Computed values

IrAsTe in Pca2$_{1}$, No. 29 by PBEsol => CBM effective mass 0.65 m_e
NiPd$_{2}$ in Immm, No. 71 by PBEsol => N(E) within ~0.2 eV of E$_{F}$ 1.589 states/eV per atom, average band velocity magnitude at E$_{F}$ 2.697 10⁵ m/s, electron spin polarization in an energy window around E$_{F}$ -71.47 %, modulus of rigidity (Hill average) 69.54 GPa, isotropic Young's modulus in the Voigt–Reuss–Hill (VRH) scheme 187.5 GPa, largest local magnetic moment (spin contribution) 0.873 μB
Fe$_{8}$Sc$_{3}$Mg in R3m, No. 160, neutral Mg on the Sc site (next to 12 Fe, 1 Mg and 3 Sc), 36-atom host supercell, chemical potentials taken from the elemental phases by PBEsol => E$_{form}$ 1.19 eV
C in P6/mmm, neutral C vacancy, 72-atom cell by SCC-DFTB+LJ (tight binding) => M$_{tot}$ per cell 2.068 μB, largest local magnetic moment (spin contribution) 0.533 μB
(110)-oriented ZnCoMn$_{2}$ surface in P4mm, No. 99, 8.0 Å slab by HSE06 => computed band gap 0.00 eV
In2Al4P3As3 in P3m1 by HISS => computed maximum gap around the Fermi energy 1.954 eV, computed gap between the highest occupied and lowest unoccupied levels 1.954 eV
MoWSSe$_{3}$ in P$\bar{6}$m2, No. 187, neutral Se vacancy (site 3 of 3), 36-atom simulation cell by r2SCAN+D3(BJ)-ATM => computed maximum gap around the Fermi energy 0.429 eV, computed gap between the highest occupied and lowest unoccupied levels 0.429 eV
(100)-oriented Sn$_{2}$AgMgSr surface in I$\bar{4}$m2, No. 119, 13.8 Å slab by PBEsol => N(E) within ~0.2 eV of E$_{F}$ 0.273 states/eV per atom
Ga$_{2}$Al$_{4}$Pd$_{3}$Ru$_{3}$ in C2/m, No. 12 by PET-OMAD-S (machine-learned potential) => speed of sound (shear waves, polycrystal) 3.094 km s⁻¹, Debye temperature from elastic constants 431.0 K
GaInSb$_{2}$ in Pmc2$_{1}$, No. 26 by HISS => CBM effective mass 0.04 m_e [expt.: Ga0.5In0.5Sb (alloy, F-43m): electron mass 0.039 m_e (polycrystal, 1e+18 carriers per cm³, 300 K, n-type)]
Ti$_{3}$SiO$_{8}$ in Cm, No. 8, neutral O vacancy (site 6 of 8), 36-atom simulation cell by PBEsol+DMFT => largest screened d-shell local moment in the paramagnetic phase 0.743 μB, maximum short-time (τ = 0) d-shell moment 1.356 μB
NiFe$_{15}$ in Pm$\bar{3}$m, No. 221 by OFR2 => N(E) within ~0.4 eV of E$_{F}$ 0.888 states/eV per atom, electron spin polarization in an energy window around E$_{F}$ -6.61 %, largest local magnetic moment (spin contribution) 2.551 μB
Ge$_{7}$Si$_{6}$C$_{3}$ in R3m, No. 160 by BLYP (remark: doubtful: it includes the strain energy of another functional's geometry) => enthalpy of formation 0.48 eV atom⁻¹
RhMn$_{3}$La$_{2}$P$_{4}$ in P$\bar{4}$m2, No. 115, vanadium substituting for Mn (site 3 of 3), 1 out of 9 by PBEsol => N(E) within ~0.4 eV of E$_{F}$ 0.783 states/eV per atom
SrZnO2 in Pna21, H substituting for O (site 1 of 2), 1 in 16 by HSE06 => computed gap between the highest occupied and lowest unoccupied levels 0.000 eV
Mo$_{3}$TaC$_{4}$ in Pm$\bar{3}$m, No. 221 by PET-MAD-S 1.6 (machine-learned potential) => mean atomic volume 10.6 Å^3/atom
Sc2PtSn in P4/mmm by vdW-DF => N(E) within ~0.2 eV of E$_{F}$ 0.652 states/eV per atom, average band velocity magnitude at E$_{F}$ 3.979 10⁵ m/s
(100)-oriented Bi$_{3}$In$_{2}$Ca$_{2}$ surface in C2/m, No. 12, 8.1 Å slab by HSE03 => electron work function 3.79 eV
SnGe$_{2}$SiSe$_{7}$S in P1, No. 1 by r²SCAN => K$_{0}$ 19 GPa
CuPtIr$_{4}$ in Amm2, No. 38 by GAM => mean atomic volume 14.3 Å^3/atom
PdRh, film with its surfaces parallel to the (11$\bar{2}$0) planes, ~10 Å thick, outermost Pd replaced by Au by AM05 => N(E) within ~0.2 eV of E$_{F}$ 1.636 states/eV per atom
Sn$_{3}$Pb$_{3}$SeTe$_{5}$ in P2/m, No. 10 by PBEsol => K$_{0}$ 47 GPa
InAl4As4Sb in R3m by HSE06 => enthalpy of formation -0.47 eV atom⁻¹
(100)-oriented Al$_{5}$Ni$_{2}$Ti surface in I4/mmm, No. 139, 5.9 Å slab by SG4 (remark: doubtful: it includes the strain energy of another functional's geometry) => surface formation energy 2.01 J/m2